First-principles data

Calculations on BaRuSn<sub>4</sub> [#140] with DFT-r2SCAN yield a λ<sub>dip</sub> (reflectance) of 620 nm and a reflectance at the dip of 35 %.

With DFT-r2SCAN, we obtain for HfZr<sub>2</sub>Ni<sub>2</sub> [#127] a λ<sub>dip</sub> (reflectance) of 400 nm and a reflectance at the dip of 46 %.

With DFT-r2SCAN, we obtain for AuSb [#225] a λ<sub>dip</sub> (reflectance) of 540 nm and a reflectance at the dip of 73 %.

Calculations on VIr2Zn [P4/mmm] with DFT-r2SCAN yield a λ<sub>dip</sub> (reflectance) of 490 nm and a reflectance at the dip of 54 %.

Calculations on Zn<sub>8</sub>As<sub>5</sub>P [#216] with DFT-r2SCAN yield a λ<sub>dip</sub> (reflectance) of 620 nm and a reflectance at the dip of 27 %.

Calculations on Sc<sub>3</sub>Rh<sub>4</sub>Ga [#166] with DFT-r2SCAN yield a λ<sub>dip</sub> (reflectance) of 420 nm and a reflectance at the dip of 35 %.

Calculations on Ca5Rh3 [P63/mcm] with DFT-r2SCAN yield a λ<sub>dip</sub> (reflectance) of 430 nm and a reflectance at the dip of 45 %.

With DFT-r2SCAN, we obtain for BaPt2GaGe [P4/nmm] a λ<sub>dip</sub> (reflectance) of 420 nm and a reflectance at the dip of 33 %.

Calculations on Gd<sub>3</sub>OsAl<sub>3</sub>Ge<sub>2</sub> [#189] with DFT-r2SCAN yield a λ<sub>dip</sub> (reflectance) of 560 nm and a reflectance at the dip of 45 %.

With DFT-r2SCAN, we obtain for Ba<sub>2</sub>In<sub>3</sub>Sn [#25] a λ<sub>dip</sub> (reflectance) of 520 nm and a reflectance at the dip of 39 %.

With DFT-r2SCAN, we obtain for MoAs [#187] a λ<sub>dip</sub> (reflectance) of 600 nm and a reflectance at the dip of 44 %.

With DFT-r2SCAN, we obtain for ScAgGa<sub>2</sub> [#63] a λ<sub>dip</sub> (reflectance) of 410 nm and a reflectance at the dip of 50 %.

With DFT-r2SCAN, we obtain for YCd<sub>2</sub> [#191] a λ<sub>dip</sub> (reflectance) of 510 nm and a reflectance at the dip of 40 %.

Calculations on LiOsO<sub>4</sub> [#13] with DFT-r2SCAN yield a λ<sub>dip</sub> (reflectance) of 670 nm and a reflectance at the dip of 10 %.

With DFT-r2SCAN, we obtain for Mg<sub>2</sub>TiPt<sub>9</sub> [#123] a λ<sub>dip</sub> (reflectance) of 390 nm and a reflectance at the dip of 58 %.

Calculations on Zr<sub>4</sub>PdCu<sub>3</sub> [#8] with DFT-r2SCAN yield a λ<sub>dip</sub> (reflectance) of 440 nm and a reflectance at the dip of 44 %.

With DFT-r2SCAN, we obtain for VCoAl5 [P4/mmm] a λ<sub>dip</sub> (reflectance) of 460 nm and a reflectance at the dip of 44 %.

Calculations on BaSrMg<sub>2</sub>Sn<sub>2</sub> [#164] with DFT-r2SCAN yield a λ<sub>dip</sub> (reflectance) of 440 nm and a reflectance at the dip of 44 %.

Calculations on BaAuAl<sub>2</sub>Ge [#107] with DFT-r2SCAN yield a λ<sub>dip</sub> (reflectance) of 740 nm and a reflectance at the dip of 43 %.

Calculations on cubic perovskite BaFeO<sub>3</sub> with r2SCAN+U yield a λ<sub>dip</sub> (reflectance) of 560 nm and a reflectance at the dip of 23 %.

Calculations on ScAuZn [#187] with DFT-r2SCAN yield a λ<sub>dip</sub> (reflectance) of 560 nm and a reflectance at the dip of 48 %.

Calculations on ZrNb<sub>4</sub>Ru<sub>5</sub> [#123] with DFT-r2SCAN yield a λ<sub>dip</sub> (reflectance) of 690 nm and a reflectance at the dip of 49 %.

Calculations on Zr<sub>2</sub>ZnN [#194] with DFT-r2SCAN yield a λ<sub>dip</sub> (reflectance) of 560 nm and a reflectance at the dip of 47 %.

Calculations on HfAu<sub>8</sub> [#139] with DFT-r2SCAN yield a λ<sub>dip</sub> (reflectance) of 490 nm and a reflectance at the dip of 39 %.

Calculations on Sc5Al2Bi2 [Cmce] with DFT-r2SCAN yield a λ<sub>dip</sub> (reflectance) of 570 nm and a reflectance at the dip of 39 %.

Calculations on Ba<sub>2</sub>CaPt<sub>4</sub>Ga<sub>3</sub> [#115] with DFT-r2SCAN yield a λ<sub>dip</sub> (reflectance) of 420 nm and a reflectance at the dip of 37 %.

With DFT-r2SCAN, we obtain for YbCoGe2 [Cmcm] a λ<sub>dip</sub> (reflectance) of 500 nm and a reflectance at the dip of 33 %.

Calculations on La8AsTe4S3 [R-3m] with r2SCAN+rVV10 yield a λ<sub>dip</sub> (reflectance) of 600 nm and a reflectance at the dip of 13 %.

Calculations on Zr<sub>2</sub>Se<sub>3</sub> [#163] with DFT-r2SCAN yield a λ<sub>dip</sub> (reflectance) of 580 nm and a reflectance at the dip of 22 %.

With DFT-r2SCAN, we obtain for Sc<sub>3</sub>In<sub>3</sub>TiS<sub>8</sub> [#166] a λ<sub>dip</sub> (reflectance) of 550 nm and a reflectance at the dip of 29 %.

Calculations on Ca<sub>5</sub>Pd<sub>6</sub>Ag [#71] with DFT-r2SCAN yield a λ<sub>dip</sub> (reflectance) of 460 nm and a reflectance at the dip of 38 %.

With DFT-r2SCAN, we obtain for SrNiPtSi2 [I-4m2] a λ<sub>dip</sub> (reflectance) of 500 nm and a reflectance at the dip of 34 %.